Task: estimate the PBEsol on r2SCAN geometries result for Ti hopping between interstitial positions in trigonal Ta2C (tantalum hemicarbide) (space group P-3m1) (remark: not checked against measurements; a lower, disordered structure isn't counted).
Answer: migration barrier within the (001) plane 2.23 eV, upper bound on the barrier to 3D long-range migration, Em 3.06 eV and transition-state solution energy of Ti, highest saddle, vs. elemental bulk Ti 8.80 eV

Task: estimate the r²SCAN result for Os diffusion via vacancies in hexagonal Re (rhenium) (space group P6_3/mmc) (on Re's site, paired with a vacancy of Re) (remark: not checked against measurements).
Answer: Em (3D) 2.25 eV, energy of the highest solute–vacancy exchange transition state above the lowest-energy solute–vacancy pair 2.25 eV and impurity–vacancy binding energy (positive if attractive) 0.02 eV

Q: What does GGA-PBEsol give for diffusion of the interstitial B along the Σ5 (310)[001] symmetric tilt grain boundary in θ-CuAl2 (remark: not checked against measurements; a path might leave an antisite behind; some host atoms leave their sites in the lowest form)?
A: The migration energy barrier in the [1-30] direction is 1.44 eV, the lowest-direction migration energy relative to bulk is 0.35 eV and the migration barrier in the easiest direction minus the bulk's, plus the segregation energy is 0.00 eV.

Task: estimate the GGA-PBEsol result for diffusion of the interstitial N along the coincidence interface of IrAl(110) with O-terminated α-quartz SiO2(0001) (matched at 10:6 surface cells, rotated by 0°, SiO2 strained by 1.4% and -0.6%) (remark: the same calculation in r2SCAN missed its lab check; an idealized interface).
Answer: migration energy barrier in the [001] direction 2.18 eV, migration energy barrier in the [1-10] direction 1.97 eV, lowest-direction migration energy relative to bulk 1.48 eV and migration barrier in the easiest direction minus the bulk's, plus the segregation energy -1.74 eV

Q: What does HSE give for vacancy-assisted diffusion of substitutional Hf on Ga sites in 3C-gallium phosphide (path: the lowest for long-range travel, charge -2) (remark: not checked against measurements)?
A: The migration barrier is 2.16 eV.

Task: estimate the PBEsol on r2SCAN geometries result for vanadium hopping between interstitial positions in hexagonal NbB2 (niobium diboride) (space group P6/mmm) (remark: not checked against measurements).
Answer: migration barrier within the (001) plane 1.21 eV, Em (3D) 1.99 eV, transition-state solution energy of V, highest saddle, vs. elemental bulk V 9.36 eV, energy cost of the true interstitial over the most stable form, where it replaces a host atom on its site 0.86 eV and migration barrier for purely interstitial diffusion, without occupying a host lattice site 0.36 eV

Task: estimate the RPBE on r2SCAN geometries result for Mg diffusion via vacancies in tetragonal IrO2 (iridium oxide) (space group P4_2/mnm) (on Ir's site, paired with a vacancy of Ir) (remark: not checked against measurements; a structure wasn't relaxed in its final electronic state; activation energies built on it missed their lab check).
Answer: diffusion barrier along [1-10] 4.41 eV, upper bound on the barrier to 3D long-range migration, Em 4.49 eV and energy of the highest solute–vacancy exchange transition state above the lowest-energy solute–vacancy pair 2.84 eV

Q: What does RPBE on r2SCAN geometries give for In hopping between interstitial positions in hexagonal VN (vanadium nitride) (space group P-6m2) (remark: not checked against measurements)?
A: The migration barrier within the (001) plane is 1.86 eV, the Em (3D) is 2.40 eV and the transition-state solution energy of In, highest saddle, vs. elemental bulk In is 16.95 eV.

Q: What does HSE give for K hopping between interstitial positions in tetragonal ZrSiO4 (zirconium silicate) (space group I4_1/amd) (path: the lowest for long-range travel along one line, charge +1) (remark: not checked against measurements)?
A: The migration barrier is 0.03 eV, the migration volume (positive if pressure raises the barrier) is 0.7 Å³, the dE_m/dε for in-plane biaxial strain, (001) plane (ε > 0 in tension) is -19 meV/% and the dE_m/dε (uniaxial stress ∥ [100], tensile ε > 0) is -9 meV/%.

Task: estimate the HSE result for diffusion of the O vacancy along the (-101) twin boundary in monoclinic HfO2 (charge 0) (remark: the same calculation in r2SCAN missed its lab check; not relaxed in its magnetic state).
Answer: migration energy barrier in the [010] direction 2.24 eV, lowest-direction migration energy relative to bulk -0.11 eV and migration barrier in the easiest direction minus the bulk's, plus the segregation energy -0.27 eV

Task: estimate the r²SCAN result for Rh migration by the vacancy mechanism in WC (space group P-6m2) (on W's site, paired with a vacancy of W) (remark: not checked against measurements; activation energies built on it missed their lab check).
Answer: migration barrier within the (001) plane 3.96 eV, upper bound on the barrier to 3D long-range migration, Em 4.35 eV and energy of the highest solute–vacancy exchange transition state above the lowest-energy solute–vacancy pair 3.73 eV

Task: estimate the optB86b-vdW on r2SCAN geometries result for Sn hopping between interstitial positions in orthorhombic Mo2C (dimolybdenum carbide) (space group Pbcn) (axes a < c < b) (remark: not checked against measurements).
Answer: diffusion barrier along [001] 0.71 eV, Em (3D) 2.02 eV and transition-state solution energy of Sn, highest saddle, vs. elemental bulk Sn 8.08 eV

Q: What does PBEsol on r2SCAN geometries give for Co migration by the interstitial mechanism in TaN (space group P-62m) (remark: not checked against measurements)?
A: The diffusion barrier along [001] is 1.64 eV and the Em (3D) is 2.86 eV.

Q: What does GGA-PBEsol give for diffusion of the O self-interstitial along the (01-12) twin boundary in corundum Al2O3 (charge 0) (remark: the same calculation in r2SCAN missed its lab check)?
A: The migration energy barrier in the [2-1-10] direction is 1.59 eV, the migration energy barrier in the [01-1-1] direction is 0.54 eV, the lowest-direction migration energy relative to bulk is -0.56 eV and the migration barrier in the easiest direction minus the bulk's, plus the segregation energy is -1.32 eV.

Q: What does r²SCAN give for Li diffusion via vacancies in cubic W (tungsten) (space group Pm-3n) (on W's site, paired with a vacancy of W) (remark: not checked against measurements)?
A: The diffusion barrier along [010] is 2.64 eV, the upper bound on the barrier to 3D long-range migration, Em is 2.68 eV, the energy of the highest solute–vacancy exchange transition state above the lowest-energy solute–vacancy pair is 2.07 eV and the impurity–vacancy binding energy (positive if attractive) is 0.19 eV.

Q: What does HSE give for vacancy-assisted diffusion of substitutional Na on Ca sites in α-calcium fluoride (path: the lowest for long-range travel, charge -3) (remark: the pair may not be bound; not checked against measurements)?
A: The migration barrier is 1.87 eV, the migration volume (positive if pressure raises the barrier) is 11.0 Å³, the biaxial strain sensitivity of the activation energy for migration, (001) plane, tension positive, signed minimum over orientations is -157 meV/%, the strain derivative of the migration barrier for biaxial strain in the (001) plane (tensile positive), maximum over orientations is -9 meV/%, the smallest signed change in migration barrier per unit tensile strain over all orientations, uniaxial stress along [110] is -60 meV/% and the max. dE_m/dε over orientations (uniaxial stress ∥ [110], tensile ε > 0) is 56 meV/%.

Q: What does r²SCAN give for diffusion of the Al vacancy along the coincidence interface of Al-terminated θ-CuAl2(001) with Ta-terminated WC-type TaN(0001) (matched at 3:15 surface cells, rotated by 15°, TaN strained by 0.1% and -3.7%) (remark: this method missed its lab check; an idealized interface)?
A: The migration energy barrier in the [010] direction is 1.07 eV, the migration energy barrier in the [-100] direction is 1.07 eV, the lowest-direction migration energy relative to bulk is 0.52 eV and the migration barrier in the easiest direction minus the bulk's, plus the segregation energy is -0.44 eV.

Task: estimate the RPBE on r2SCAN geometries result for Cr hopping between interstitial positions in hexagonal MoP (molybdenum phosphide) (space group P-6m2) (remark: not checked against measurements).
Answer: diffusion barrier along [001] 1.01 eV, Em (3D) 1.69 eV and transition-state solution energy of Cr, highest saddle, vs. elemental bulk Cr 5.62 eV

Task: estimate the RPBE on r2SCAN geometries result for Pd migration by the interstitial mechanism in Mo2N (space group I41/amd) (remark: not checked against measurements; the host's order may not be its lowest; the perfect host can distort, which makes this less sure; a lower, disordered structure isn't counted).
Answer: migration barrier within the (001) plane 2.04 eV, Em (3D) 2.09 eV and transition-state solution energy of Pd, highest saddle, vs. elemental bulk Pd 5.97 eV

Task: estimate the RPBE result for diffusion of the Ni self-interstitial in bulk Pnma NiSi (remark: the same calculation in r2SCAN missed its lab check; a path might leave an antisite behind).
Answer: migration energy 1.87 eV

Q: What does RPBE on r2SCAN geometries give for K diffusion via vacancies in hexagonal Ti5Si3 (pentatitanium trisilicide) (space group P6_3/mcm) (on Ti's site, paired with a vacancy of Ti) (remark: not checked against measurements; activation energies built on it missed their lab check)?
A: The diffusion barrier along [001] is 2.71 eV, the upper bound on the barrier to 3D long-range migration, Em is 3.91 eV and the energy of the highest solute–vacancy exchange transition state above the lowest-energy solute–vacancy pair is 2.75 eV.

Task: estimate the r²SCAN result for Ir diffusion via vacancies in cubic Ag (silver) (space group Fm-3m) (on Ag's site, paired with a vacancy of Ag) (remark: not checked against measurements).
Answer: Em (3D) 1.49 eV, energy of the highest solute–vacancy exchange transition state above the lowest-energy solute–vacancy pair 1.49 eV and impurity–vacancy binding energy (positive if attractive) 0.04 eV

Task: estimate the r²SCAN result for diffusion of the pair of substitutional Mo and a vacancy on Si sites in bulk C54 TiSi2 (remark: not checked against measurements).
Answer: migration energy 1.20 eV

Task: estimate the RPBE on r2SCAN geometries result for Pt hopping between interstitial positions in orthorhombic RhSi (rhodium silicide) (space group Pnma) (axes b < a < c) (remark: not checked against measurements).
Answer: diffusion barrier along [010] 0.87 eV, Em (3D) 2.13 eV, transition-state solution energy of Pt, highest saddle, vs. elemental bulk Pt 3.34 eV, energy cost of the true interstitial over the most stable form, where it replaces a host atom on its site 0.31 eV and migration barrier for purely interstitial diffusion, without occupying a host lattice site 1.30 eV

Task: estimate the r²SCAN result for diffusion of the pair of substitutional Nb and a vacancy on Ni sites along the Σ5 (310)[001] symmetric tilt grain boundary in CsCl-type NiAl (remark: not checked against measurements; a lower path may exist).
Answer: migration energy barrier in the [001] direction 2.22 eV, migration energy barrier in the [1-30] direction 4.71 eV, lowest-direction migration energy relative to bulk -0.53 eV and migration barrier in the easiest direction minus the bulk's, plus the segregation energy -2.90 eV

Task: estimate the RPBE on r2SCAN geometries result for Ru hopping between interstitial positions in hexagonal Ta5N6 (space group P6_3/mcm) (remark: not checked against measurements; a lower path may be missing; may be a little too low, as the path may rely on the cell's periodic images).
Answer: migration barrier within the (001) plane 2.83 eV, upper bound on the barrier to 3D long-range migration, Em 4.25 eV and transition-state solution energy of Ru, highest saddle, vs. elemental bulk Ru 7.28 eV

Task: estimate the r²SCAN result for Zn migration by the interstitial mechanism in cubic Y2O3 (space group Ia-3) (path: the lowest for long-range travel, charge +2) (remark: not checked against measurements).
Answer: migration barrier 0.78 eV, migration volume (positive if pressure raises the barrier) -3.3 Å³, biaxial strain sensitivity of the activation energy for migration, (001) plane, tension positive, signed minimum over orientations -12 meV/%, strain derivative of the migration barrier for biaxial strain in the (001) plane (tensile positive), maximum over orientations 63 meV/%, smallest signed change in migration barrier per unit tensile strain over all orientations, uniaxial stress along [110] -39 meV/% and max. dE_m/dε over orientations (uniaxial stress ∥ [110], tensile ε > 0) 77 meV/%

Q: What does r²SCAN give for Au migration by the interstitial mechanism in NbN (space group P-6m2) (remark: not checked against measurements)?
A: The migration barrier within the (001) plane is 2.36 eV, the Em (3D) is 3.26 eV, the transition-state solution energy of Au, highest saddle, vs. elemental bulk Au is 15.57 eV, the energy cost of the true interstitial over the most stable form, where it replaces a host atom on its site is 1.30 eV and the migration barrier for purely interstitial diffusion, without occupying a host lattice site is 1.96 eV.

Task: estimate the HSE result for Ag hopping between interstitial positions in bixbyite scandia (path: the lowest for long-range travel, charge +1) (remark: not checked against measurements).
Answer: migration barrier 1.23 eV

Q: What does GGA-PBEsol give for diffusion of the interstitial N along the coincidence interface of tetragonal WSi2(110) with Si-terminated 3C-SiC(111) (matched at 4:9 surface cells, rotated by 0.2°, SiC strained by -1.7% and -2.5%) (remark: the same calculation in r2SCAN missed its lab check; an idealized interface)?
A: The migration energy barrier in the [-111] direction is 1.68 eV, the Em in the plane, perpendicular to [-111] is 1.68 eV, the lowest-direction migration energy relative to bulk is 0.82 eV and the migration barrier in the easiest direction minus the bulk's, plus the segregation energy is -2.73 eV.

Q: What does r²SCAN give for Sb diffusion via vacancies in hexagonal Ti3SiC2 (titanium silicon carbide) (space group P6_3/mmc) (on Si's site, paired with a vacancy of Si) (remark: not checked against measurements; activation energies built on it missed their lab check)?
A: The migration barrier within the (001) plane is 0.70 eV and the energy of the highest solute–vacancy exchange transition state above the lowest-energy solute–vacancy pair is 0.70 eV.

Q: What does PBEsol on r2SCAN geometries give for Cd migration by the vacancy mechanism in RhAl (space group Pm-3m) (on Al's site, paired with a vacancy of Al) (remark: not checked against measurements; activation energies built on it missed their lab check)?
A: The Em (3D) is 2.20 eV and the energy of the highest solute–vacancy exchange transition state above the lowest-energy solute–vacancy pair is 2.20 eV.